Calculated properties

* wurtzite AlAs (P63mc): GFN1-xTB (tight binding) lowest ω<sub>opt</sub>(Γ) (< 0 if imaginary) 38.14 1/cm
* cubic SrSnO<sub>3</sub>: CHGNet 0.3.0 (machine-learned potential) lowest ω<sub>opt</sub>(Γ) (< 0 if imaginary) -71.26 1/cm
* O4 Si1 Ti1 (P-6m2, hexagonal): MACE-MPA-0 (machine-learned potential) lowest ω<sub>opt</sub>(Γ) (< 0 if imaginary) -63.73 1/cm
* Al3 Co1 (P4/mmm, tetragonal), +2.4% uniaxial strain parallel to [100]: EAM (force field) lowest ω<sub>opt</sub>(Γ) (< 0 if imaginary) 129.2 1/cm
* As1 P1 Sn1 Zn1 (I2<sub>1</sub>2<sub>1</sub>2<sub>1</sub>, orthorhombic): PET-MAD-S 1.6 (machine-learned potential) lowest ω<sub>opt</sub>(Γ) (< 0 if imaginary) 78.80 1/cm
* C2 Hf1 Si1 (P6<sub>3</sub>mc, hexagonal): SevenNet-l3i5+D3(BJ) (machine-learned potential) lowest ω<sub>opt</sub>(Γ) (< 0 if imaginary) 42.82 1/cm
* C2 Ta1 W1 (P4/mmm, tetragonal): r2SCAN meta-GGA lowest ω<sub>opt</sub>(Γ) (< 0 if imaginary) 111.4 1/cm
* Cr3PtSeTe3 (P3m1): SevenNet-0 (machine-learned potential) lowest ω<sub>opt</sub>(Γ) (< 0 if imaginary) -43.66 1/cm
* Hf1 O6 Pb2 Sn1 (P4/mmm, tetragonal): SevenNet-l3i5 (machine-learned potential) lowest ω<sub>opt</sub>(Γ) (< 0 if imaginary) -101.5 1/cm
* ScTaO4 (P-4m2): GGA-PBEsol lowest ω<sub>opt</sub>(Γ) (< 0 if imaginary) -125.0 1/cm, relative permittivity ε<sub>r</sub> (electronic contribution, averaged over directions) 6.126, polarization-averaged long-wavelength refractive index 2.475, birefringence Δn (n<sub>e</sub> − n<sub>o</sub>) -0.283
* Be1 Te4 Zn3 (P3m1, trigonal), applied [1-100]–[0001] shear of +1.8%: PET-OMat-S (machine-learned potential) lowest ω<sub>opt</sub>(Γ) (< 0 if imaginary) 34.13 1/cm
* Pd1 Te2 (Pa-3, cubic), at p = 3 GPa: GGA-PBEsol lowest ω<sub>opt</sub>(Γ) (< 0 if imaginary) 52.91 1/cm
* Se2 Zr1, free-standing 2D crystal, uniaxially strained in-plane by +1.5%, normal to a shortest lattice vector: PET-MAD-S 1.6+D3(BJ) (machine-learned potential) lowest ω<sub>opt</sub>(Γ) (< 0 if imaginary) 113.0 1/cm
* Cd3 S8 Zn5 (P3m1, trigonal): SevenNet-l3i5 (machine-learned potential) lowest ω<sub>opt</sub>(Γ) (< 0 if imaginary) 23.12 1/cm
* B1 In2 P1 Sb2 (P3m1, trigonal): PET-OMAD-S (machine-learned potential) lowest ω<sub>opt</sub>(Γ) (< 0 if imaginary) 35.24 1/cm
* Ag2 Al2 Sr1 (I4/mmm, tetragonal): DFT-LDA lowest ω<sub>opt</sub>(Γ) (< 0 if imaginary) 41.50 1/cm
* half-Heusler NbCoSb (F-43m, cubic), under biaxial strain of +0.8% in the (001) plane: r2SCAN meta-GGA lowest ω<sub>opt</sub>(Γ) (< 0 if imaginary) 186.0 1/cm
* O5 Sn1 W1 (Pc, monoclinic): PET-MAD-S 1.6 (machine-learned potential) lowest ω<sub>opt</sub>(Γ) (< 0 if imaginary) 26.41 1/cm
* Cu1 O10 Sn4 Zn1 (Amm2, orthorhombic): MACE-MPA-0 (machine-learned potential) lowest ω<sub>opt</sub>(Γ) (< 0 if imaginary) -34.46 1/cm
* ZnCdHgSe3 (P3m1): GGA-PBEsol lowest ω<sub>opt</sub>(Γ) (< 0 if imaginary) 23.66 1/cm
* zinc-blende InAs (F-43m), -3% biaxial strain in the (001) plane: GGA-PBEsol (remark: doubtful: the smearing may have much effect on the result) lowest ω<sub>opt</sub>(Γ) (< 0 if imaginary) 214.1 1/cm
* Cl1 Hg1 P1 Sr1 (Pmm2, orthorhombic): r²SCAN+D3(BJ)-ATM lowest ω<sub>opt</sub>(Γ) (< 0 if imaginary) 41.67 1/cm
* Be1 Ni1 (Pm-3m, cubic), under biaxial strain of +1.6% in the (001) plane: GGA-PBEsol lowest ω<sub>opt</sub>(Γ) (< 0 if imaginary) 485.0 1/cm
* ZrO2 (P42/nmc): GGA-PBEsol lowest ω<sub>opt</sub>(Γ) (< 0 if imaginary) 115.8 1/cm, relative permittivity ε<sub>r</sub> (electronic contribution, averaged over directions) 5.580, polarization-averaged long-wavelength refractive index 2.362, birefringence Δn (n<sub>e</sub> − n<sub>o</sub>) -0.128; vs experimental value: electronic permittivity 4.9 (tetragonal, orientation average); ZrO2 (baddeleyite, P21/c): size of the birefringence 0.07 (single crystal, at 589 nm); ZrO2 (tetragonal, P42/nmc): refractive index 2.05 (film, visible region, approximate)